According to DFT (PBEsol), IrRbSe₂ (space group R3̄m, no. 166) has a volume per atom of 23.4 Å³ per atom.

According to DFT (r2SCAN), HfMo₃CN₃ (space group P4mm, no. 99) has a density of electronic states g(E) within roughly 0.2 eV on either side of the Fermi level of 0.590 states/eV per atom.